DFT results

Q: What does mBEEF give for HfMoS3Te in P3m1 (at 2 GPa)?
A: The electronic DOS in a window of about ±0.2 eV centered on the Fermi energy is 0.598 states/eV per atom.

Task: estimate the HSE03 result for ordered Sn0.25Ge0.625Si0.125 in R3m.
Answer: electronic DOS in a window of about ±0.2 eV centered on the Fermi energy 0.092 states/eV per atom

Q: What does r²SCAN give for Pd5Sn in R32?
A: The electronic DOS in a window of about ±0.2 eV centered on the Fermi energy is 0.575 states/eV per atom, the Drude plasma energy ħω_p averaged over directions is 4.736 eV, the intraband plasma energy for polarisation parallel to the basal plane is 5.186 eV, the ħω_p,c is 3.672 eV, the direction-averaged ρλ is 11.31 10⁻¹⁶ Ω m² and the ρλ figure of merit for basal-plane transport is 9.488 10⁻¹⁶ Ω m².

Q: What does r²SCAN give for NbMoSe3Te in P3m1?
A: The electronic DOS in a window of about ±0.2 eV centered on the Fermi energy is 0.507 states/eV per atom.

Task: estimate the r²SCAN result for BaLaFeO4 in I4mm.
Answer: electronic DOS in a window of about ±0.2 eV centered on the Fermi energy 0.183 states/eV per atom, spin polarization P close to the Fermi level -68.97 % and maximum local spin moment 3.836 Bohr magnetons

Task: estimate the r²SCAN result for ScPtAu in I4mm.
Answer: electronic DOS in a window of about ±0.2 eV centered on the Fermi energy 0.462 states/eV per atom, Fermi velocity averaged over the Fermi surface 5.056 10⁵ m/s, Drude plasma energy ħω_p averaged over directions 4.604 eV, intraband plasma energy for polarisation parallel to the basal plane 4.265 eV, ħω_p,c 5.217 eV and direction-averaged ρλ 13.62 10⁻¹⁶ Ω m²

Task: estimate the HSE result for Ti2Ru6B in Fm-3m.
Answer: electronic DOS in a window of about ±0.2 eV centered on the Fermi energy 0.837 states/eV per atom, VRH shear modulus G 109.9 GPa, aggregate Young's modulus Y (VRH) 291.8 GPa, single-crystal elastic constant C11 382.7 GPa, single-crystal elastic constant C12 232.8 GPa and single-crystal elastic constant C44 142.0 GPa

Q: What does HSE give for ZrNi6Al in P4/mmm (+3% biaxial strain in the (110) plane, other dimensions held)?
A: The electronic DOS in a window of about ±0.2 eV centered on the Fermi energy is 0.522 states/eV per atom, the strain-induced change in total energy is 26.98 meV atom⁻¹ and the mean in-plane normal stress in the tension-positive convention is 11.29 GPa.

Task: estimate the revTPSS result for HfRu2Si2 in I4/mmm.
Answer: electronic DOS in a window of about ±0.2 eV centered on the Fermi energy 0.337 states/eV per atom

Q: What does HISS+SOC give for ordered Hf0.5Ti0.5Te2 in P2/m (at 6 GPa)?
A: The electronic DOS in a window of about ±0.2 eV centered on the Fermi energy is 0.198 states/eV per atom.

Task: estimate the r2SCAN+D3(BJ) result for SnVS4 in P2/m.
Answer: electronic DOS in a window of about ±0.2 eV centered on the Fermi energy 0.336 states/eV per atom, spin polarization P close to the Fermi level 86.60 % and maximum local spin moment 1.171 Bohr magnetons

Q: What does BEEF-vdW give for Sr2Fe3O5 in Cmmm (on the lattice of Sr2Cu3O5)?
A: The electronic DOS in a window of about ±0.2 eV centered on the Fermi energy is 0.566 states/eV per atom, the spin polarization P close to the Fermi level is -73.51 % and the maximum local spin moment is 3.132 Bohr magnetons.